{"compound": "Ba2ZnAu", "space_group": "P3m1", "method": "WC", "density of states within about 0.2 eV of the Fermi energy [states/eV per atom]": 0.936}
{"compound": "Ca2Pt3Zn", "space_group": "R-3m", "method": "optB86b-vdW", "ΔHf [eV/atom]": -0.9}
{"compound": "Na2CdSnTe4", "space_group": "I-4", "method": "r²SCAN", "ΔHf [eV/atom]": -0.6}
{"compound": "Ag2Sn", "space_group": "Cmcm", "method": "BEEF-vdW", "density of states within about 0.4 eV of the Fermi energy [states/eV per atom]": 0.348}